Simulation summary

With DFT (PBEsol), we obtain for Mn2 cluster on Al(111) (lowest form found, unreacted with the surface) (remark: the same calculation in r2SCAN+rVV10 missed its lab check; rests on an intact structure that is metastable against reacting with the surface; its magnetic state differs between methods) an Eb = [n E_adatom/slab − E_cluster/slab − (n − 1) E_slab]/n of 0.37 eV, an E_detach (one atom to an isolated adatom) of 0.75 eV and a mean adsorption energy per atom relative to free atoms (positive = exothermic) of 2.89 eV. With HSE06 on r2SCAN+rVV10 geometries, we obtain for an antiparallel bilayer of GaSe-type GaTe in AbbA BaaB stacking (sites lettered from the bottom, anions in capitals) (remark: not checked against measurements) a theoretical band-gap energy of 1.58 eV. With RPBE at r2SCAN's lattice, we obtain for the magnesium–scandium complex (Mg_Si–Sc_Si) in 4H-silicon carbide (P63mc) (4H polytype, charge -1, Cs symmetry, local vibrational mode: the 2nd highest of 3, mostly of atoms other than the defect's Mg, in a phonon gap) (remark: its lab check passed, but had no case like this; the ground state's spin is unsure) a harmonic wavenumber of 671 1/cm. With HISS, we obtain for a titanium-site vacancy in anatase titanium dioxide (I41/amd) (net spin 1 μB at charge -1 and 0 μB at charge -2, in a metastable form at charge -1) (remark: one charge is never the lowest (negative U); such values missed their lab check) a lattice relaxation energy in charge state -1, starting from the relaxed structure of charge state -2 of 1.94 eV, a Huang-Rhys parameter for charge state -1, from the relaxed geometry of charge state -2 of 59, an effective phonon frequency ħΩ for charge state -1 in the -1/-2 configuration coordinate diagram of 30 meV, a lattice relaxation energy in charge state -2, starting from the relaxed structure of charge state -1 of 2.05 eV, a Huang-Rhys parameter for charge state -2, from the relaxed geometry of charge state -1 of 37 and an effective phonon frequency ħΩ for charge state -2 in the -1/-2 configuration coordinate diagram of 53 meV. With HSE06 hybrid DFT, we obtain for H_i in a-In-Al-Zn-O (In:Al:Zn = 3:1:2) (Fermi level at the conduction band minimum, against ½H2) (remark: a learned potential made the glass; the activation energy is too high, to judge by measurements on In-Ga-Zn oxides) a σ over samples of min E_f + Em (long-range), charge +1 of 0.04 eV. With HSE06 ΔSCF on r2SCAN+rVV10 geometries, we obtain for a surface O atom (bonded to Zr, and to Zr of the adsorbate; accepting an H bond from O; 0.4 Å above the adsorbate-free surface's top heavy atom) beside the adsorbed product of the step O-Zr(C5H5)(NMe2)2* → O-ZrH(C5H5)(NMe2)* + MeN=CH2 (earlier: ZrCp(NMe2)3 binds at O-H and loses NMe2 as HNMe2) on ZrO2(-111) (monoclinic, hydroxylated, bridging OH at 4.5 nm⁻²) (coverage 0.75 per nm²) (remark: its lab check passed, but had no case like this; the product may have lower forms) an O 1s binding energy (referenced to the vacuum level of the adsorbate-free surface, calibrated to one measured line) of 534.22 eV and an O 1s binding energy shift relative to the substrate peak of -0.42 eV. With DLPNO-CCSD(T)/CBS//B3LYP-D4 plus ωB97M-V/SMD solvation, we obtain for Si-H bond oxidation by H2O2 together with HF in water, with the Si(SiH3)(OH)2-H cluster representing silicon (3 further explicit waters, etchant at 1 mol/L, its parts already together, multistep oxidation) (remark: this method missed its lab check) an effective activation Gibbs energy at 25 °C (maximum rise above the lowest preceding minimum, reactants included) of 109.2 kJ/mol and a log10 of the Eyring rate constant per bond (s⁻¹) at 25 °C and 1 M preassociated etchant of -6.3. With r2SCAN ΔSCF on r2SCAN+rVV10 geometries, we obtain for a surface Al atom (bonded to 3 N, and to C of the adsorbate; 1.8 Å below the adsorbate-free surface's top heavy atom; one of 2 alike) beside intact adsorbed SiMe3Cl on AlN(0001), with three F for every four top Al atoms (coverage 1.00 per nm²) (remark: its lab check passed, but had no case like this; the slab has an unscreened polarization field; the slab's own field lowers the top's lines by roughly 0.55 eV against the substrate's; its calibration, in a metal, may not carry over; at best metastable, as a reacted form is lower; a bond of the surface opens) an Al 2p3/2 binding energy (referenced to the vacuum level of the adsorbate-free surface, calibrated to one measured line) of 80.73 eV. With r2SCAN meta-GGA, we obtain for a Ga atom (bonded to 5 O; 2.85 Å from the defect) at an O vacancy holding two H (charge +2; as one H on metal and a hydroxyl; the missing O was bonded to 3 Ga; nearest metals Ga at 1.8 Å, Ga at 2.3 Å, Ga at 2.7 Å, Ga at 3.0 Å and Ga at 3.0 Å) in amorphous In-Ga oxide (In:Ga = 1:2) (remark: not checked against measurements; a learned potential made the glass; without the cell's charged background, about 0.2 eV higher per unit of positive charge; with the core hole its sign may differ) a Ga 1s binding energy shift in the initial-state approximation, relative to the Ga mean in the pristine film of 0.30 eV and a Ga 1s binding energy shift in the initial-state approximation, relative to the same atom without the defect of 0.01 eV. With r2SCAN+rVV10 with HSE06 band edges, we obtain for a copper atom occupying a hafnium lattice site in 1T-hafnium disulfide (P-3m1) (remark: a lower state may be missing; such peaks were too low in GaN; this method missed its lab check on levels) an Eem (radiative h⁺ capture, initial charge -2) of 0.42 eV. Calculations on Si diffusion along the coincidence interface of Al(111) with Ti-terminated TiN(111) (matched at 13:12 surface cells, rotated by 16.1°, TiN strained by -1.7% and -1.7%) with r2SCAN meta-GGA (remark: this method missed its lab check; an idealized interface) yield a segregation energy relative to the most stable site in bulk Al (negative = favourable) of -0.63 eV. Calculations on gaseous BiF3 (name: bismuth trifluoride) with binary-encounter-Bethe (BEB) theory on G0W0 levels//ωB97X-D3(BJ) (remark: this method missed its lab check) yield a maximum total EI cross section of 7.39 Å². With rev-vdW-DF2, we obtain for the band of the Si-H stretch of SiH3 bonded to C (2 modes per cell) at the reacting site after the step Si2H6(g) → SiH3* + SiH3* (at the two atoms of one dimer (bare Si and bare C)) on Si(001)-(2×1) slab with the remaining surface sites passivated by hydrogen (2.4 nm² cell) (remark: the product may have lower forms) an intensity-weighted mean harmonic frequency of 2129 1/cm. Calculations on SiH3CH3* → SiH2CH3* + H* over Si-terminated CoSi2(111) in the presence of 5.4 CH3 per nm² (1.12 nm² cell) with rev-vdW-DF2 (remark: not checked against measurements; the surface itself rearranges) yield an energy of reaction with all species adsorbed separately of -0.93 eV. With r2SCAN+rVV10//rev-vdW-DF2, we obtain for Ti(CH3NCH2)(N(CH3)2)3 adsorbed on Si/Ti-terminated C54-TiSi2(131) (axes a < b < c) (remark: the same calculation in rev-vdW-DF2 missed its lab check) a formation energy taking Ti(s), CH4(g), NH3(g) and H2(g) as the reference states of 3.55 eV. With HSE06 hybrid DFT, we obtain for a vacancy of O next to interstitial H in ZrSiO4 (I41/amd) (charge -2, spin 1/2, about C1 symmetry, nucleus: Si with 4 O at 1.59 to 1.64 Å, 3.23 Å from the atom with the most spin) a spin density integrated over the atom's Voronoi cell of 0.004 electrons, a s-orbital spin population in the atom's PAW sphere of 0.001 electrons, an integrated p spin density inside the atomic PAW sphere of 0.002 electrons and a Nd↑ − Nd↓ in the atom's PAW sphere of 0.001 electrons.